Q: What does optB88-vdW//rev-vdW-DF2 give for the reaction SiCl2F* → SiCl2* + F* on Si-terminated CoSi2(111) (remark: not checked against measurements)?
A: The ΔEr (each adsorbed species calculated separately) is 0.36 eV.